Computed values

* Ca1 F6 Na1 Y1 (P3): DFT (PBEsol) C33 152.7 GPa, C44 48.07 GPa, VRH Poisson's ratio 0.272, aggregate compressional wave velocity V_P 5.983 km s⁻¹, S-wave velocity of the polycrystalline material 3.346 km s⁻¹, Debye characteristic temperature from elastic data 483.8 K
* Au1 Ca2 Pd1 (Fm-3m): OFR2 average DOS within approximately ±0.2 eV of the Fermi level 0.467 states/eV per atom, average electron speed at the Fermi level 6.906 10⁵ m/s